Simulation summary

Crystal  Space group  experiment  Theory  Result
beta-As2Mg3  P-3m1  As2Mg3 (phase not stated): formation enthalpy -88.8 kcal/mol, or -0.77 eV/atom (298 K)  PBEsol  formation energy from the elements -0.61 eV per atom
Sn2CGe  P-4m2  -  PBE+D3(BJ)+SOC  calculated Eg 0.00 eV
MoNi  R-3m  -  WC  DOS near EF (about ±0.2 eV) 1.209 states/eV per atom; Fermi-surface average of vF 4.201 10⁵ m/s
NbW7  Cmmm  -  PBEsol  DOS near EF (about ±0.2 eV) 0.414 states/eV per atom